First-principles data

## Sr5Ge7 in P-62m
r2SCAN meta-GGA results
Bader volume averaged over Sr sites: 21.2 Å³
Bader volume averaged over Ge sites: 31.8 Å³

## C12H21NO4 in P1
r²SCAN+rVV10 results
shear modulus of elasticity: 5.2 GPa
Young's modulus: 13.3 GPa
Poisson's coefficient ν: 0.28
mass per unit volume: 1.28 g/cm³
bulk modulus (K): 9.4 GPa
universal anisotropy index (5G_V/GR + KV/KR − 6): 4.2

## Cs2SrCd2S4 in C2/m
r²SCAN+rVV10 results
principal EFG component Vzz at the Cs site: -3.23 ×10²¹ V/m²
asymmetry parameter of the electric field gradient at Cs: 0.36
abs(CQ) for Cs: 0.268 MHz
max. NQR freq. (Cs): 0.057 MHz
principal EFG component Vzz at the Sr site: 7.60 ×10²¹ V/m²
asymmetry parameter of the electric field gradient at Sr: 0.21

## NpS4Cl4 in C2/m
HSE06 hybrid DFT results
calculated smallest direct gap: 0.96 eV

## TiBi4 in Ibam
r²SCAN+rVV10 results
plasma frequency ωp: 3.52 eV
square root of the mean-square Fermi velocity: 5.01 ×10⁵ m/s
ρ0λ product: 21.6 ×10⁻¹⁶ Ω m²
minimum unscreened plasma frequency: 3.11 eV
ħω_p (max): 3.88 eV
ρλ along the most favorable axis: 17.6 ×10⁻¹⁶ Ω m²

## BaMg2Ag3 in Cmcm
r2SCAN meta-GGA results
plasma frequency ωp: 3.68 eV
square root of the mean-square Fermi velocity: 5.30 ×10⁵ m/s
ρ0λ product: 20.9 ×10⁻¹⁶ Ω m²
minimum unscreened plasma frequency: 3.14 eV
ħω_p (max): 4.04 eV
ρλ along the most favorable axis: 18.4 ×10⁻¹⁶ Ω m²

## BaInIO6 in P312
r2SCAN meta-GGA results
density of states effective mass for electrons: 0.53 mₑ
CB effective density of states at 300 K: 9.8e+18 cm^-3
energy offset of the second conduction band from the first: 3.11 eV
hole mass: 7.8 mₑ
hole density-of-states effective mass: 17 mₑ
effective valence band density of states (300 K): 1.8e+21 cm^-3

## CuRe2(NH3)4O8 in P-1
HSE06 hybrid DFT results
largest unsigned sphere-projected magnetic moment among copper sites: 0.71 Bohr magnetons

## IrSbTe in P213
r2SCAN meta-GGA results
Pugh ratio (K/G): 1.51
speed of sound (longitudinal): 4.80 km s⁻¹
shear wave velocity: 2.85 km s⁻¹
mean acoustic wave velocity: 3.15 km s⁻¹
T_Debye: 333 K
minimum lattice thermal conductivity: 0.74 W/m-K

## Fe3(O2)4(PO4)2 in P-1
r²SCAN+U+rVV10 results
C11: 62.9 GPa
C12: 27.9 GPa
C13: 11.8 GPa
C22: 66.7 GPa
C23: 11.3 GPa
C33: 19.4 GPa

## La2Ir3Sn in R-3m
r2SCAN meta-GGA results
DOS(EF) (with SOC): 0.74 per eV per atom

## Ca3Au4In7 in C2/m
r2SCAN meta-GGA results
gold 5d occupation number per atom: 9.6
centre of gravity of the occupied Au 5d states with respect to the Fermi energy: -5.06 eV
indium 5s occupation number per atom: 1.3
centre of gravity of the occupied In 5s states with respect to the Fermi energy: -5.67 eV
indium 5p occupation number per atom: 2.4
centre of gravity of the occupied In 5p states with respect to the Fermi energy: -3.12 eV

## Rb2Cu3CoF12 in P-1
r²SCAN+U results
average volume per atom: 14.5 Å³ per atom

## SrGaGe in P3m1
r2SCAN meta-GGA results
energy width ΔE of the hyperbolic window: 0.00 eV
interband ε2 averaged over 800–2500 nm: 5.8

## Ti6NiGe2 in P-62m
r2SCAN meta-GGA results
germanium 4p occupation number per atom: 3.3
centre of gravity of the occupied Ge 4p states with respect to the Fermi energy: -3.00 eV

## CaTiSb in P4/nmm
r2SCAN meta-GGA results
average titanium spin moment with its induced spin polarisation included: 1.2 Bohr magnetons

## Na2NiAlF7 in Imma
r²SCAN+U results
Bader volume averaged over Na sites: 8.9 Å³
Bader volume averaged over Ni sites: 8.5 Å³
Bader volume averaged over Al sites: 3.0 Å³
Bader volume averaged over F sites: 14.3 Å³

## Mg2Ag2Sn in P4/mbm
r2SCAN meta-GGA results
N_4d(EF) of Ag in states/(eV·Ag atom): 0.029
N_5s(EF) of Sn in states/(eV·Sn atom): 0.072
N_5p(EF) of Sn in states/(eV·Sn atom): 0.39

## BaGe4O9 in P321
r2SCAN meta-GGA results
energy separation ΔE to the next valence band: 0.00 eV

## MnCoPtGa in F-43m
r2SCAN meta-GGA results
imaginary dielectric function ε2 (interband only) at 3 eV: 14
imaginary dielectric function ε2 (interband only) at 5 eV: 7.1

## In3SnSe4 in I4/mmm
r²SCAN+rVV10 results
N_5s(EF) of In in states/(eV·In atom): 0.42
N_5p(EF) of In in states/(eV·In atom): 0.13
N_5s(EF) of Sn in states/(eV·Sn atom): 0.042
N_5p(EF) of Sn in states/(eV·Sn atom): 0.17
N_4p(EF) of Se in states/(eV·Se atom): 0.31

## Ta3NbFe2 in P4/mmm
r²SCAN + spin-orbit coupling results
orbital moment μL of Fe for spins parallel to the c axis: 0.058 Bohr magnetons
orbital magnetic moment of iron with spins along the a axis: 0.055 Bohr magnetons

## MgZrN2 in Pnma
r2SCAN meta-GGA results
bulk elastic modulus: 160 GPa

## BaNiGe3 in Cmcm
r2SCAN meta-GGA results
germanium 4p occupation number per atom: 2.9
centre of gravity of the occupied Ge 4p states with respect to the Fermi energy: -3.11 eV